{"compound": "amorphous InGaZnO4", "system": "O atom (bonded to 2 In and 2 Ga; 3.43 Å from the defect) at interstitial H (charge -1; as a hydroxyl; nearest metals Ga at 2.2 Å, Zn at 2.3 Å, Ga at 2.7 Å, Ga at 2.7 Å and In at 3.0 Å)", "method": "DFT-r2SCAN", "remark": "such values missed their lab check; a learned potential made the glass; metals trap two of the electrons, and in HSE06 such forms are almost never as stable as charge +1; the sign means little, as η is near 1", "quadrupole coupling C_Q of ¹⁷O [MHz]": 2.78, "field-gradient asymmetry η": 0.99}
{"compound": "a-InGaZnO (In:Ga:Zn = 3:1:1)", "system": "O atom (bonded to 4 In at 2.14 to 2.21 Å), no defects, quench #4", "method": "HSE06 on r2SCAN geometries", "remark": "such values missed their lab check; a learned potential made the glass", "quadrupole coupling C_Q of ¹⁷O [MHz]": 2.24}